Simulation summary

Formula; System; Functional; Remark; Result
gaseous MoH(CO)5⁺; singlet, cation of: pentacarbonylhydridomolybdenum; ωB97X-D3(BJ); -; "Hirshfeld atomic charge of Mo 0.46 e; Hirshfeld atomic charge of H 0.02 e; algebraically smallest Hirshfeld charge of an individual carbon monoxide ligand 0.04 e; highest q_Hirshfeld among the carbonyl ligands 0.13 e"
gaseous Mo(iPrCp)⁺; triplet, rearranged, cation of: (isopropylcyclopentadienyl)molybdenum; ωB97X-D3(BJ); -; "Hirshfeld atomic charge of Mo 0.63 e; Hirshfeld spin population on the Mo atom 1.78"
gaseous Mo(PF3)2; name: bis(trifluorophosphine)molybdenum; ωB97X-D3(BJ); a ground state's spin is unsure; "Hirshfeld atomic charge of Mo 0.28 e; Hirshfeld charge on each trifluorophosphine ligand -0.15 e; Hirshfeld spin population on the Mo atom 1.82; Hirshfeld spin population on each trifluorophosphine ligand 0.10"
gaseous MoI5⁺; triplet, rearranged, cation of: molybdenum pentaiodide; ωB97X-D3(BJ); a ground state's spin is unsure; "Hirshfeld atomic charge of Mo 0.36 e; lowest I Hirshfeld atomic charge 0.07 e; maximum Hirshfeld partial charge among the I atoms 0.18 e; Hirshfeld spin population on the Mo atom 0.85; lowest spin population on an individual iodine atom from Hirshfeld analysis -0.01; highest I Hirshfeld spin population 0.47"
gaseous MoCl5(NHtBu)⁺; doublet, rearranged, cation of: (tert-butylamido)pentachloromolybdenum; ωB97X-D3(BJ); the ion is at best metastable; "Hirshfeld atomic charge of Mo 0.67 e; lowest Cl Hirshfeld atomic charge -0.11 e; maximum Hirshfeld partial charge among the Cl atoms 0.18 e; Hirshfeld spin population on the Mo atom 0.79; lowest spin population on an individual chlorine atom from Hirshfeld analysis -0.01; highest Cl Hirshfeld spin population 0.08"
gaseous MoO2(acac)⁺; singlet, cation of: (acetylacetonato)dioxomolybdenum; ωB97X-D3(BJ); -; "Hirshfeld atomic charge of Mo 1.13 e; Hirshfeld atomic charge of each terminal O bound to the Mo centre -0.25 e; Hirshfeld partial charge on the acetylacetonate (acac) group 0.38 e"
gaseous Mo(allyl)2⁺; quartet, cation of: bis(allyl)molybdenum; ωB97X-D3(BJ); -; "Hirshfeld atomic charge of Mo 0.65 e; Hirshfeld charge on each allyl ligand 0.17 e; Hirshfeld spin population on the Mo atom 2.71; Hirshfeld spin population on each allyl ligand 0.14"
gaseous MoCpH(CO)2⁺; doublet, cation of: dicarbonyl(cyclopentadienyl)hydridomolybdenum; ωB97X-D3(BJ); -; "Hirshfeld atomic charge of Mo 0.55 e; total Hirshfeld charge of the cyclopentadienyl group 0.31 e; charge from Hirshfeld population analysis on the lone H bound to the central Mo -0.02 e; Hirshfeld fragment charge of each CO ligand 0.08 e; Hirshfeld spin population on the Mo atom 0.83; total Hirshfeld spin population of the C5H5 fragment 0.06"
gaseous MoCp2Me2⁻; doublet, anion of: bis(cyclopentadienyl)dimethylmolybdenum; ωB97X-D3(BJ); -; "Hirshfeld atomic charge of Mo 0.48 e; least positive Hirshfeld charge on one cyclopentadienyl ligand -0.48 e; most positive Hirshfeld charge on one cyclopentadienyl ligand -0.36 e; Hirshfeld charge on each CH3 ligand -0.32 e; Hirshfeld spin population on the Mo atom 0.69; lowest Hirshfeld spin population on one cyclopentadienyl ligand 0.06"
gaseous MoO2Cl2(OH2)⁺; doublet, cation of: aquadichlorodioxomolybdenum; ωB97X-D3(BJ); -; "Hirshfeld atomic charge of Mo 0.96 e; Hirshfeld atomic charge of each terminal O bound to the Mo centre -0.22 e; lowest Cl Hirshfeld atomic charge 0.03 e; maximum Hirshfeld partial charge among the Cl atoms 0.10 e; Hirshfeld charge on the aqua ligand 0.35 e; Hirshfeld spin population on the Mo atom 0.00"
gaseous MoMeF2⁺; triplet, cation of: difluoro(methyl)molybdenum; ωB97X-D3(BJ); -; "Hirshfeld atomic charge of Mo 1.15 e; sum of Hirshfeld atomic charges over the CH3 ligand 0.10 e; Hirshfeld charge per F atom -0.12 e; Hirshfeld spin population on the Mo atom 1.86; Hirshfeld spin population on the methyl ligand 0.10; integrated spin density on each F atom (Hirshfeld partitioning) 0.02"
gaseous Mo(cod)(CO)2⁺; doublet, cation of: dicarbonyl(1,5-cyclooctadiene)molybdenum; ωB97X-D3(BJ); -; "Hirshfeld atomic charge of Mo 0.57 e; Hirshfeld charge on the 1,5-cyclooctadiene ligand 0.34 e; algebraically smallest Hirshfeld charge of an individual carbon monoxide ligand -0.02 e; highest q_Hirshfeld among the carbonyl ligands 0.11 e; Hirshfeld spin population on the Mo atom 0.81; Hirshfeld spin population on the 1,5-cyclooctadiene ligand 0.06"
gaseous MoCl4(NEtMe)⁺; singlet, cation of: tetrachloro(ethylmethylamido)molybdenum; ωB97X-D3(BJ); the ion is at best metastable; "Hirshfeld atomic charge of Mo 0.79 e; lowest Cl Hirshfeld atomic charge -0.11 e; maximum Hirshfeld partial charge among the Cl atoms -0.01 e; Hirshfeld partial charge on the ethylmethylamino group 0.43 e"
gaseous MoFCl3; name: trichlorofluoromolybdenum; ωB97X-D3(BJ); -; "Hirshfeld atomic charge of Mo 0.71 e; Hirshfeld atomic charge of F -0.23 e; Hirshfeld charge per Cl atom -0.16 e; Hirshfeld spin population on the Mo atom 1.54; Hirshfeld spin population on the F atom 0.08; integrated spin density on each Cl atom (Hirshfeld partitioning) 0.13"
gaseous MoOCl(OEt)⁻; doublet, anion of: chloro(ethoxo)oxomolybdenum; ωB97X-D3(BJ); -; "Hirshfeld atomic charge of Mo 0.27 e; charge from Hirshfeld population analysis on the lone O bound to the central Mo -0.46 e; Hirshfeld atomic charge of Cl -0.41 e; Hirshfeld charge on the ethoxy ligand -0.39 e; Hirshfeld spin population on the Mo atom 0.91; Hirshfeld spin population of the monatomic O ligand on the central Mo -0.03"
gaseous Mo(NtBu)2Me⁺; singlet, cation of: bis(tert-butylimido)(methyl)molybdenum; ωB97X-D3(BJ); -; "Hirshfeld atomic charge of Mo 0.95 e; Hirshfeld charge on each tert-butylimido ligand 0.04 e; sum of Hirshfeld atomic charges over the CH3 ligand -0.03 e"